Relaxed structures from a DFT study of these cases:
- a Si vacancy with added 2 H near the interface of pseudomorphic Si0.75Ge0.25 on Si(001)
- a Si vacancy near the interface of pseudomorphic Si0.75Ge0.25 on Si(001)

They can include metastable forms and reference structures, such as a clean host or a free molecule. Learned potentials proposed many of the starting structures, and made any amorphous part.

A periodic cell (Ge30H2Si209, charge +1, net moment 1 μB), relaxed in HSE06:
241
Lattice="12.174 0 0 0 12.174 0 0 0 32.9198" pbc="T T T"
Si 7.914 0.591 0.693
Si 11.563 1.847 0.698
Si 3.037 3.023 0.717
Si 6.678 4.28 0.695
Ge 10.343 5.466 0.72
Si 1.828 6.675 0.714
Si 5.467 7.917 0.713
Ge 9.119 9.127 0.72
Ge 0.629 10.299 0.697
Si 4.269 11.557 0.722
Ge 0.015 0.019 2.093
Si 3.661 1.208 2.085
Ge 7.312 2.437 2.087
Si 10.971 3.626 2.111
Si 2.407 4.843 2.065
Si 6.108 6.103 2.059
Si 9.754 7.303 2.126
Si 1.233 8.471 2.114
Si 4.858 9.731 2.093
Si 8.472 10.973 2.093
Ge 4.25 5.492 3.442
Si 7.913 6.706 3.44
Si 1.868 0.606 3.472
Si 5.471 1.791 3.465
Si 9.167 3.024 3.481
Si 0.605 4.271 3.464
Si 11.584 7.888 3.481
Si 3.042 9.131 3.47
Si 6.671 10.349 3.465
Ge 10.307 11.564 3.502
Si 6.093 0 4.842
Si 3.615 7.317 4.844
Si 7.3 8.514 4.79
Si 10.98 9.705 4.832
Si 2.473 10.971 4.827
Si 9.724 1.242 4.899
Ge 1.214 2.431 4.874
Ge 4.873 3.622 4.88
Ge 8.538 4.876 4.856
Si 0.01 6.074 4.86
Si 7.891 0.641 6.225
Si 1.827 6.68 6.228
Ge 5.485 7.883 6.206
Ge 9.14 9.076 6.204
Ge 0.626 10.368 6.226
Si 4.266 11.617 6.203
Si 11.539 1.824 6.275
Si 3.035 3.048 6.289
Si 6.713 4.251 6.265
Si 10.39 5.462 6.254
Si 0.007 0.029 7.647
Si 3.664 1.226 7.622
Si 7.31 2.44 7.622
Si 10.965 3.65 7.641
Si 2.436 4.878 7.626
Si 6.088 6.052 7.624
Si 9.73 7.245 7.62
Si 1.216 8.498 7.584
Ge 4.89 9.788 7.601
Ge 8.549 10.976 7.613
Si 1.842 0.634 8.991
Si 5.484 1.858 8.98
Si 9.133 3.031 8.995
Si 0.621 4.268 9.001
Si 4.271 5.447 8.987
Si 7.912 6.646 8.972
Ge 11.562 7.917 9.004
Ge 3.014 9.146 9.001
Si 6.721 10.359 9.002
Si 10.384 11.577 9.026
Ge 6.129 0.034 10.378
Si 9.739 1.216 10.367
Si 1.264 2.459 10.357
Si 4.878 3.652 10.379
Si 8.495 4.844 10.35
Si 0.038 6.078 10.384
Ge 3.67 7.27 10.408
Ge 7.326 8.504 10.372
Si 10.963 9.765 10.412
Si 2.385 10.99 10.374
Ge 11.6 1.8 11.741
Ge 10.329 5.511 11.73
Si 7.962 0.637 11.791
Si 3.058 3.067 11.751
Si 6.701 4.259 11.75
Si 1.82 6.675 11.793
Si 5.514 7.874 11.793
Si 9.145 9.166 11.776
Si 0.617 10.348 11.768
Ge 4.232 11.587 11.76
Si 3.625 1.259 13.136
Si 7.332 2.465 13.132
Si 2.462 4.87 13.15
Si 9.707 7.343 13.132
Si 1.257 8.531 13.118
Si 8.539 10.977 13.149
Ge 10.968 3.664 13.173
Si 6.11 6.062 13.155
Ge 4.892 9.713 13.178
Si 0.022 12.141 13.159
Si 1.844 0.597 14.498
Ge 5.485 1.839 14.527
Si 9.111 3.079 14.543
Si 0.66 4.257 14.52
Si 4.284 5.478 14.523
Si 7.923 6.709 14.527
Ge 11.565 7.953 14.495
Si 3.034 9.111 14.549
Si 6.742 10.374 14.549
Si 10.359 11.568 14.509
Ge 9.726 1.225 15.915
Ge 1.242 2.423 15.922
Si 4.879 3.687 15.927
Si 8.51 4.9 15.914
Ge 0.047 6.089 15.911
Si 3.681 7.294 15.894
Si 7.307 8.522 15.895
Si 10.976 9.786 15.901
Si 2.461 10.973 15.866
Si 6.09 12.16 15.925
Si 0.64 10.41 17.226
Si 7.88 0.607 17.303
Si 11.565 1.833 17.316
Si 3.084 3.058 17.31
Si 6.708 4.274 17.291
Si 10.379 5.446 17.299
Si 1.894 6.698 17.294
Si 5.493 7.926 17.275
Si 9.144 9.197 17.262
Si 4.258 11.562 17.271
Si 9.461 7.238 18.464
Si 1.291 8.589 18.54
Si 3.663 1.212 18.649
Si 6.08 6.094 18.639
Si 4.863 9.741 18.641
Si 0.011 0.003 18.651
Si 7.295 2.44 18.655
Si 10.953 3.638 18.688
Si 2.449 4.872 18.67
Si 8.498 10.97 18.668
H 0.057 8.258 19.308
Si 1.835 0.602 20.012
Si 5.476 1.821 20.02
Si 9.115 3.033 20.024
Si 0.619 4.241 20.028
Si 4.268 5.475 20.035
Si 3.044 9.132 20.011
Si 6.677 10.346 20.016
Si 10.344 11.571 19.995
Si 7.888 6.691 20.08
H 11.654 7.118 20.645
Si 9.73 1.21 21.383
Si 1.22 2.413 21.382
Si 4.865 3.641 21.386
Si 8.518 4.84 21.402
Si 3.632 7.299 21.376
Si 7.272 8.536 21.397
Si 10.88 9.825 21.438
Si 2.432 10.95 21.371
Si 6.078 12.169 21.382
Si 12.155 5.98 21.467
Si 7.908 0.586 22.741
Si 11.562 1.802 22.738
Si 3.038 3.032 22.744
Si 5.452 7.901 22.749
Si 0.607 10.316 22.723
Si 4.251 11.555 22.741
Si 6.683 4.244 22.752
Si 10.324 5.418 22.798
Si 1.821 6.68 22.753
Si 9.103 9.103 22.761
Si 3.644 1.205 24.102
Si 7.299 2.413 24.105
Si 10.943 3.6 24.136
Si 2.43 4.853 24.108
Si 6.076 6.074 24.105
Si 9.73 7.278 24.116
Si 1.204 8.505 24.104
Si 4.857 9.732 24.105
Si 8.506 10.944 24.117
Si 12.164 12.149 24.095
Si 1.818 0.594 25.458
Si 5.47 1.809 25.462
Si 9.114 3.007 25.483
Si 0.603 4.243 25.468
Si 4.254 5.463 25.466
Si 7.901 6.679 25.469
Si 11.556 7.897 25.468
Si 3.032 9.121 25.461
Si 6.679 10.333 25.472
Si 10.343 11.545 25.464
Si 9.731 1.19 26.838
Si 1.212 2.419 26.825
Si 4.865 3.636 26.821
Si 8.511 4.848 26.826
Si 12.166 6.071 26.826
Si 3.643 7.293 26.817
Si 7.296 8.507 26.826
Si 10.95 9.723 26.827
Si 2.427 10.947 26.821
Si 6.075 12.161 26.828
Si 7.901 0.587 28.189
Si 11.562 1.813 28.186
Si 3.041 3.029 28.181
Si 6.686 4.242 28.185
Si 10.338 5.459 28.182
Si 1.821 6.685 28.179
Si 5.469 7.897 28.177
Si 9.123 9.118 28.184
Si 0.605 10.336 28.181
Si 4.25 11.554 28.186
Si 3.648 1.209 29.547
Si 7.295 2.417 29.546
Si 10.952 3.64 29.549
Si 2.433 4.86 29.537
Si 6.073 6.071 29.538
Si 9.729 7.287 29.536
Si 1.217 8.512 29.539
Si 4.867 9.723 29.534
Si 8.515 10.942 29.549
Si 0.002 12.162 29.541
Si 1.825 0.598 30.905
Si 5.471 1.815 30.913
Si 9.121 3.027 30.902
Si 0.613 4.253 30.899
Si 4.251 5.468 30.907
Si 7.897 6.685 30.892
Si 11.56 7.896 30.885
Si 3.05 9.114 30.898
Si 6.685 10.336 30.9
Si 10.348 11.562 30.896
Si 8.492 4.856 32.244
Si 10.952 9.725 32.227
Si 2.474 10.95 32.248
Si 9.742 1.208 32.267
Si 1.219 2.429 32.262
Si 4.854 3.644 32.272
Si 0.018 6.088 32.251
Si 3.648 7.294 32.274
Si 7.272 8.503 32.251
Si 6.085 12.16 32.267

A periodic cell (Ge30H2Si209), relaxed in HSE06:
241
Lattice="12.174 0 0 0 12.174 0 0 0 32.9198" pbc="T T T"
Si 7.907 0.589 0.682
Si 11.559 1.845 0.689
Si 3.032 3.021 0.704
Si 6.672 4.277 0.681
Ge 10.335 5.465 0.708
Si 1.822 6.673 0.702
Si 5.458 7.913 0.698
Ge 9.111 9.125 0.709
Ge 0.623 10.297 0.688
Si 4.263 11.554 0.71
Si 6.104 6.103 2.049
Ge 0.013 0.02 2.087
Si 3.659 1.209 2.077
Ge 7.308 2.438 2.079
Si 10.969 3.627 2.103
Si 2.405 4.843 2.056
Si 9.75 7.303 2.118
Si 1.23 8.47 2.106
Si 4.854 9.73 2.083
Si 8.468 10.974 2.086
Ge 4.248 5.498 3.438
Si 7.909 6.712 3.434
Si 1.866 0.611 3.468
Si 5.468 1.797 3.461
Si 9.163 3.03 3.476
Si 0.603 4.277 3.458
Si 11.581 7.894 3.476
Si 3.039 9.137 3.466
Si 6.666 10.354 3.46
Ge 10.303 11.57 3.498
Si 6.091 0.008 4.841
Si 3.616 7.326 4.844
Si 7.299 8.522 4.789
Si 10.98 9.713 4.83
Si 2.473 10.98 4.827
Si 9.723 1.25 4.898
Ge 1.215 2.44 4.872
Ge 4.873 3.63 4.88
Ge 8.537 4.884 4.854
Si 0.011 6.082 4.858
Si 7.889 0.655 6.228
Si 1.828 6.693 6.229
Ge 5.486 7.9 6.212
Ge 9.139 9.091 6.206
Ge 0.626 10.38 6.229
Si 4.266 11.63 6.208
Si 11.538 1.837 6.276
Si 3.035 3.061 6.292
Si 6.712 4.265 6.267
Si 10.389 5.476 6.253
Si 3.666 1.242 7.63
Si 7.311 2.457 7.628
Si 10.967 3.666 7.642
Si 2.439 4.894 7.631
Si 6.091 6.069 7.63
Si 9.733 7.262 7.622
Si 1.221 8.512 7.59
Ge 4.896 9.808 7.613
Ge 8.551 10.994 7.62
Si 0.009 0.045 7.653
Si 1.842 0.653 9.001
Si 5.485 1.882 8.993
Si 9.136 3.052 9.002
Si 0.621 4.289 9.005
Si 4.274 5.468 8.996
Si 7.916 6.669 8.979
Ge 11.565 7.937 9.009
Ge 3.018 9.164 9.013
Si 6.727 10.388 9.02
Si 10.386 11.599 9.037
Ge 6.142 0.069 10.402
Si 9.744 1.242 10.38
Si 1.262 2.482 10.367
Si 4.881 3.677 10.396
Si 8.504 4.869 10.359
Si 0.041 6.1 10.392
Ge 3.679 7.29 10.425
Ge 7.336 8.528 10.385
Si 10.968 9.787 10.421
Si 2.391 11.012 10.385
Ge 10.334 5.543 11.745
Si 7.976 0.685 11.824
Ge 11.6 1.832 11.761
Si 3.049 3.1 11.764
Si 6.713 4.288 11.762
Si 1.821 6.701 11.805
Si 5.526 7.897 11.81
Si 9.154 9.194 11.793
Si 0.621 10.372 11.781
Ge 4.239 11.611 11.773
Si 3.627 1.291 13.14
Si 1.255 8.555 13.135
Si 7.363 2.526 13.177
Ge 10.971 3.702 13.198
Si 2.454 4.902 13.173
Si 6.138 6.088 13.173
Si 9.719 7.373 13.157
Ge 4.907 9.742 13.193
Si 8.548 11.009 13.165
Si 0.024 12.167 13.172
Si 1.848 0.626 14.506
Ge 5.489 1.877 14.524
Si 4.3 5.499 14.518
Ge 11.571 7.986 14.531
Si 10.365 11.599 14.531
Si 9.132 3.179 14.616
Si 0.648 4.306 14.559
Si 7.943 6.739 14.561
Si 3.043 9.134 14.553
Si 6.758 10.392 14.568
Si 6.086 0.02 15.911
Ge 9.729 1.272 15.921
Ge 1.243 2.453 15.931
Si 4.901 3.72 15.934
Si 3.716 7.315 15.885
Si 7.351 8.558 15.927
Si 10.955 9.815 15.939
Si 2.461 10.996 15.87
Si 8.596 5.02 16.04
Ge 0.025 6.128 15.983
Si 0.64 10.431 17.231
Si 7.859 0.669 17.285
Si 11.558 1.887 17.328
Si 3.099 3.078 17.308
Si 6.725 4.329 17.298
Si 1.938 6.71 17.273
Si 5.518 7.945 17.267
Si 9.145 9.203 17.325
Si 4.265 11.58 17.265
Si 10.399 5.7 17.524
Si 1.372 8.604 18.513
Si 12.163 0.027 18.649
Si 3.662 1.223 18.643
Si 4.897 9.76 18.626
Si 8.473 11.034 18.619
Si 7.291 2.484 18.652
Si 10.954 3.716 18.693
Si 2.466 4.886 18.673
Si 6.109 6.133 18.658
Si 9.804 7.646 18.973
H 0.2 8.205 19.323
Si 1.834 0.58 19.997
Si 5.477 1.828 20.011
Si 9.125 3.043 20.018
Si 0.648 4.205 20.029
Si 4.292 5.48 20.025
Si 3.098 9.13 19.991
Si 6.695 10.354 20.008
Si 10.312 11.545 19.966
Si 7.914 6.744 20.057
H 11.805 7.064 20.648
Si 10.725 9.492 21.049
Si 2.392 10.905 21.341
Si 9.714 1.188 21.359
Si 1.225 2.377 21.376
Si 4.863 3.639 21.378
Si 8.507 4.866 21.377
Si 3.622 7.283 21.368
Si 7.209 8.517 21.407
Si 6.051 12.16 21.365
Si 0.03 5.915 21.491
Si 0.469 10.152 22.509
Si 7.887 0.577 22.72
Si 11.547 1.767 22.712
Si 3.039 3.007 22.734
Si 6.686 4.24 22.735
Si 9.082 9.081 22.689
Si 4.215 11.53 22.718
Si 10.32 5.4 22.774
Si 1.843 6.634 22.768
Si 5.411 7.89 22.756
Si 1.169 8.484 24.042
Si 12.118 12.029 23.966
Si 3.629 1.174 24.084
Si 7.287 2.402 24.087
Si 10.934 3.573 24.111
Si 2.441 4.814 24.114
Si 6.064 6.061 24.094
Si 9.716 7.269 24.075
Si 4.827 9.722 24.096
Si 8.504 10.917 24.065
Si 1.768 0.523 25.375
Si 5.458 1.786 25.442
Si 0.591 4.216 25.448
Si 7.896 6.665 25.444
Si 11.54 7.876 25.433
Si 2.989 9.11 25.425
Si 6.675 10.311 25.433
Si 10.331 11.515 25.419
Si 9.106 2.989 25.463
Si 4.255 5.437 25.465
Si 9.727 1.163 26.804
Si 1.188 2.363 26.77
Si 4.859 3.608 26.812
Si 8.503 4.833 26.803
Si 12.153 6.051 26.799
Si 3.619 7.281 26.786
Si 7.286 8.492 26.801
Si 10.937 9.702 26.796
Si 2.403 10.928 26.793
Si 6.074 12.137 26.8
Si 3.018 2.992 28.142
Si 5.451 7.886 28.147
Si 7.896 0.569 28.164
Si 11.55 1.791 28.161
Si 6.68 4.225 28.169
Si 10.328 5.445 28.162
Si 1.806 6.668 28.156
Si 9.112 9.104 28.162
Si 0.587 10.32 28.16
Si 4.237 11.537 28.152
Si 3.64 1.19 29.523
Si 7.294 2.4 29.527
Si 10.945 3.624 29.526
Si 2.418 4.834 29.503
Si 6.06 6.06 29.513
Si 9.719 7.275 29.517
Si 1.205 8.498 29.52
Si 4.855 9.711 29.51
Si 8.508 10.929 29.53
Si 12.165 12.147 29.524
Si 1.817 0.586 30.887
Si 5.463 1.804 30.891
Si 9.116 3.017 30.886
Si 0.604 4.242 30.88
Si 4.237 5.452 30.88
Si 7.885 6.677 30.872
Si 11.549 7.887 30.87
Si 3.039 9.104 30.879
Si 6.674 10.327 30.88
Si 10.339 11.553 30.883
Si 1.215 2.42 32.247
Si 8.486 4.85 32.227
Si 0.012 6.079 32.236
Si 7.263 8.497 32.235
Si 10.945 9.717 32.216
Si 2.468 10.942 32.235
Si 9.738 1.202 32.257
Si 4.849 3.636 32.253
Si 3.639 7.282 32.253
Si 6.079 12.153 32.252

A periodic cell (Ge30H2Si209, net moment 2 μB), relaxed in HSE06:
241
Lattice="12.174 0 0 0 12.174 0 0 0 32.9198" pbc="T T T"
Si 7.915 0.592 0.692
Si 11.564 1.848 0.697
Si 3.037 3.024 0.716
Si 6.679 4.281 0.694
Ge 10.343 5.468 0.719
Si 1.829 6.677 0.714
Si 5.468 7.919 0.713
Ge 9.12 9.128 0.719
Ge 0.63 10.3 0.696
Si 4.27 11.558 0.721
Ge 0.014 0.019 2.092
Si 3.66 1.209 2.085
Ge 7.311 2.438 2.087
Si 10.97 3.626 2.111
Si 2.406 4.843 2.065
Si 6.107 6.103 2.059
Si 9.753 7.303 2.126
Si 1.232 8.471 2.114
Si 4.857 9.732 2.093
Si 8.471 10.974 2.093
Ge 4.249 5.491 3.442
Si 7.912 6.706 3.44
Si 1.866 0.605 3.472
Si 5.47 1.791 3.466
Si 9.165 3.024 3.482
Si 0.604 4.271 3.464
Si 11.583 7.888 3.482
Si 3.041 9.131 3.471
Si 6.67 10.349 3.466
Ge 10.306 11.564 3.503
Si 6.09 -0.001 4.844
Si 3.612 7.315 4.845
Si 7.298 8.513 4.792
Si 10.977 9.704 4.833
Si 2.47 10.97 4.828
Si 9.722 1.241 4.901
Ge 1.211 2.43 4.875
Ge 4.871 3.621 4.882
Ge 8.536 4.875 4.858
Si 0.008 6.073 4.861
Si 7.888 0.639 6.227
Si 1.824 6.679 6.229
Ge 5.482 7.881 6.207
Ge 9.138 9.075 6.206
Ge 0.623 10.366 6.228
Si 4.264 11.615 6.204
Si 11.535 1.823 6.277
Si 3.031 3.047 6.291
Si 6.71 4.249 6.268
Si 10.387 5.461 6.257
Si 0.003 0.027 7.649
Si 3.659 1.223 7.624
Si 7.307 2.438 7.624
Si 10.962 3.648 7.644
Si 2.432 4.876 7.628
Si 6.084 6.05 7.627
Si 9.726 7.243 7.623
Si 1.212 8.495 7.587
Ge 4.885 9.784 7.602
Ge 8.544 10.974 7.617
Si 1.837 0.631 8.992
Si 5.48 1.855 8.982
Si 9.129 3.028 8.999
Si 0.617 4.266 9.005
Si 4.266 5.444 8.989
Si 7.908 6.644 8.977
Ge 11.558 7.914 9.008
Ge 3.009 9.143 9.005
Si 6.715 10.353 9.003
Si 10.38 11.574 9.029
Ge 6.121 0.027 10.377
Si 9.735 1.212 10.37
Si 1.259 2.454 10.361
Si 4.873 3.648 10.381
Si 8.49 4.841 10.356
Si 0.031 6.074 10.39
Ge 3.664 7.266 10.412
Ge 7.321 8.5 10.378
Si 10.957 9.762 10.417
Si 2.378 10.988 10.376
Ge 11.595 1.797 11.746
Ge 10.323 5.508 11.738
Si 7.954 0.628 11.788
Si 3.052 3.064 11.755
Si 6.693 4.256 11.755
Si 1.814 6.672 11.798
Si 5.507 7.87 11.798
Si 9.141 9.161 11.783
Si 0.612 10.343 11.773
Ge 4.223 11.582 11.762
Si 3.62 1.254 13.14
Si 7.324 2.452 13.126
Si 9.7 7.338 13.144
Si 1.247 8.526 13.127
Ge 10.96 3.658 13.18
Si 2.454 4.866 13.154
Si 6.105 6.06 13.162
Ge 4.885 9.713 13.18
Si 8.532 10.973 13.154
Si 0.015 12.135 13.165
Si 1.838 0.592 14.503
Ge 5.48 1.834 14.531
Si 9.093 3.069 14.537
Si 0.652 4.259 14.526
Si 4.274 5.477 14.527
Si 7.913 6.703 14.535
Ge 11.559 7.948 14.511
Si 10.355 11.557 14.517
Si 3.029 9.106 14.553
Si 6.734 10.361 14.551
Ge 9.721 1.221 15.914
Ge 1.235 2.42 15.924
Si 4.877 3.685 15.931
Si 8.515 4.883 15.908
Ge 0.023 6.075 15.93
Si 3.675 7.293 15.905
Si 7.319 8.528 15.903
Si 10.956 9.778 15.92
Si 2.457 10.969 15.872
Si 6.092 12.154 15.927
Si 0.635 10.404 17.228
Si 7.884 0.595 17.311
Si 11.558 1.832 17.32
Si 3.078 3.058 17.309
Si 6.704 4.276 17.287
Si 10.33 5.46 17.297
Si 1.878 6.7 17.297
Si 5.496 7.918 17.273
Si 9.139 9.14 17.279
Si 4.26 11.558 17.273
Si 3.664 1.212 18.648
Si 9.661 7.28 18.593
Si 1.293 8.593 18.555
Si 4.875 9.737 18.642
Si 0.009 0 18.652
Si 7.297 2.44 18.651
Si 10.943 3.652 18.67
Si 2.438 4.873 18.672
Si 6.087 6.092 18.654
Si 8.517 10.947 18.657
H 0.061 8.285 19.337
Si 1.834 0.606 20.011
Si 5.48 1.822 20.018
Si 9.118 3.038 20.023
Si 0.604 4.25 20.019
Si 4.264 5.475 20.022
Si 7.911 6.694 20.027
Si 3.054 9.138 20.011
Si 6.694 10.34 20.015
Si 10.351 11.558 20.002
H 11.659 7.15 20.668
Si 9.736 1.208 21.372
Si 1.217 2.424 21.375
Si 4.866 3.645 21.38
Si 8.515 4.861 21.385
Si 3.641 7.3 21.373
Si 7.295 8.517 21.38
Si 10.924 9.81 21.439
Si 2.438 10.956 21.374
Si 6.088 12.167 21.376
Si 12.161 5.995 21.466
Si 7.917 0.588 22.736
Si 11.564 1.806 22.735
Si 3.04 3.037 22.738
Si 6.691 4.248 22.741
Si 5.468 7.905 22.738
Si 9.12 9.109 22.746
Si 0.616 10.339 22.739
Si 4.261 11.56 22.738
Si 10.323 5.423 22.787
Si 1.828 6.686 22.752
Si 3.649 1.211 24.099
Si 7.304 2.416 24.097
Si 10.946 3.607 24.128
Si 2.436 4.858 24.106
Si 6.081 6.077 24.098
Si 9.735 7.284 24.107
Si 1.213 8.513 24.103
Si 4.866 9.732 24.098
Si 8.516 10.941 24.108
Si 0.004 12.164 24.104
Si 1.826 0.607 25.464
Si 5.476 1.814 25.457
Si 9.119 3.012 25.477
Si 0.606 4.248 25.464
Si 4.261 5.466 25.462
Si 7.906 6.683 25.462
Si 11.561 7.902 25.462
Si 3.04 9.126 25.458
Si 6.687 10.338 25.465
Si 10.348 11.551 25.459
Si 9.734 1.194 26.833
Si 1.219 2.429 26.827
Si 4.87 3.639 26.818
Si 8.515 4.853 26.821
Si 12.17 6.075 26.822
Si 3.649 7.297 26.815
Si 7.3 8.51 26.821
Si 10.954 9.728 26.822
Si 2.433 10.951 26.819
Si 6.079 12.164 26.823
Si 7.904 0.591 28.185
Si 11.565 1.818 28.183
Si 3.047 3.037 28.182
Si 6.691 4.246 28.183
Si 10.342 5.463 28.178
Si 1.825 6.689 28.176
Si 5.474 7.9 28.175
Si 9.127 9.121 28.18
Si 0.609 10.34 28.177
Si 4.254 11.558 28.184
Si 3.651 1.212 29.545
Si 7.298 2.42 29.543
Si 10.954 3.643 29.546
Si 2.437 4.866 29.537
Si 6.076 6.074 29.537
Si 9.731 7.29 29.533
Si 1.22 8.516 29.536
Si 4.87 9.726 29.532
Si 8.517 10.945 29.545
Si 0.004 12.165 29.538
Si 1.827 0.601 30.902
Si 5.473 1.818 30.911
Si 9.123 3.03 30.9
Si 0.615 4.256 30.897
Si 4.255 5.472 30.907
Si 7.9 6.687 30.89
Si 11.562 7.899 30.883
Si 3.052 9.116 30.896
Si 6.688 10.338 30.898
Si 10.35 11.564 30.893
Si 8.494 4.858 32.243
Si 0.02 6.09 32.25
Si 7.273 8.505 32.249
Si 10.953 9.726 32.225
Si 2.475 10.952 32.246
Si 9.743 1.21 32.266
Si 1.219 2.43 32.26
Si 4.856 3.646 32.271
Si 3.649 7.297 32.274
Si 6.086 12.162 32.266
